DFT results

We ran DFT-r2SCAN on Sc8C2N3 (C2/m) and found that its bulk modulus K is 124 GPa.

When Ta2CrB2 (P4/mbm) is calculated with DFT-PBEsol, the bulk modulus K is 298 GPa.

When RuAsSe (P21/c) is calculated with DFT-r2SCAN, the bulk modulus K is 149 GPa.

When NdAsO4 (I41/a) is calculated with DFT-r2SCAN, the bulk modulus K is 149 GPa.

When CuIn2AsTe2 (I-4m2) is calculated with r²SCAN+rVV10, the bulk modulus K is 55 GPa.

We ran DFT-r2SCAN on MgHf2N3 (C2/m) and found that its bulk modulus K is 232 GPa.

When ZrPd6Au (P4/mmm) is calculated with DFT-r2SCAN, the bulk modulus K is 176 GPa.

When Li2Ta3N5 (C2/m) is calculated with DFT-PBEsol, the bulk modulus K is 251 GPa.

We ran r²SCAN+U+rVV10 on Mn2Ga2S5 (P-3m1) and found that its bulk modulus K is 47 GPa.

When Pb7ZrSn8Te16 (C2/m) is calculated with r²SCAN+rVV10, the bulk modulus K is 43 GPa.

When MgV2Ru3 (P4/mmm) is calculated with r²SCAN+rVV10, the bulk modulus K is 201 GPa.

We ran DFT-r2SCAN on ScMoGe (P-62m) and found that its bulk modulus K is 142 GPa.